{"formula": "monoclinic ordered Sn0.4Ge0.6Se0.8Te0.2", "sg": "Cm, no. 8", "xc": "r2SCAN", "enthalpy of formation [eV atom⁻¹]": -0.22}
{"formula": "trigonal AsOsZr", "sg": "P31m, no. 157", "case": "antimony at the arsenic position (next to 6 Os and 3 Zr), 1 out of 9", "xc": "PET-MAD-S 1.6 (machine-learned potential)", "energy of substitution [eV]": 0.83}
{"formula": "tetragonal NbRu3Ta2", "sg": "P4/mmm, no. 123", "xc": "PET-MAD-S 1.6 (machine-learned potential)", "C44 [GPa]": 38.70, "Hill-averaged Poisson ratio": 0.385, "aggregate compressional wave velocity V_P [km/s]": 4.432, "v_t (polycrystal) [km/s]": 1.917, "Debye temperature from elastic constants [K]": 256.5}
{"formula": "rhombohedral InSbTe2(11-20) slab", "sg": "R3m, no. 160", "case": "10.7 Å thin film", "xc": "WC", "remark": "doubtful: it includes the strain energy of another functional's geometry", "surface energy σ [J m⁻²]": 0.36}
{"formula": "cubic FeLiPtTi(110) slab", "sg": "F-43m, no. 216", "case": "8.3 Å thin film", "xc": "LDA", "net magnetic moment μ [μB/atom]": 0.29}
{"formula": "Au6Ag5Ge", "sg": "C2/m", "xc": "r2SCAN", "enthalpy of formation [eV atom⁻¹]": 0.00}
{"formula": "monoclinic Ag9In2Sr3", "sg": "C2/m, no. 12", "case": "barium at the strontium position (18-fold site), 1 out of 6", "xc": "r2SCAN", "length of lattice vector a [angstrom]": 15.09, "unit-cell parameter b [angstrom]": 9.649, "unit-cell edge length c [angstrom]": 4.789, "average distance from the dopant site to its 18 nearest neighbors [angstrom]": 3.712, "change in cell volume per atom [%]": 0.832}
{"formula": "tetragonal LaMn2O7Sr2", "sg": "I4mm, no. 107", "case": "neutral lanthanum vacancy, supercell of 48 atoms", "xc": "HSE06", "near-Fermi-level density of states (DOS, window half-width ≈ 0.4 eV) [states/eV per atom]": 0.048, "spin polarization near the Fermi level [%]": 100, "total magnetic moment per cell [μB]": 25, "maximum site-projected spin moment [μB]": 2.989}
{"formula": "cubic USi3 (uranium trisilicide)", "sg": "Pm-3m, no. 221", "case": "(311) surface, 12.0 Å thin film", "xc": "r2SCAN", "near-Fermi-level density of states (DOS, window half-width ≈ 0.2 eV) [states/eV per atom]": 1.010}
{"formula": "AlGeO3", "sg": "P-31m", "case": "(10-10) surface, 16.8 Å film", "xc": "LAK", "electron affinity (EA) [eV]": 2.97}
{"formula": "tetragonal SbSr2(100) slab", "sg": "I4/mmm, no. 139", "case": "7.4 Å thin film", "xc": "PBEsol", "theoretical VBM–CBM gap [eV]": 0.00}
{"formula": "monoclinic AsS6Sb3", "sg": "P21/m, no. 11", "case": "two-dimensional crystal, layer count 1", "xc": "SevenNet-l3i5+D3(BJ) (machine-learned potential)", "enthalpy of formation [eV atom⁻¹]": -0.23}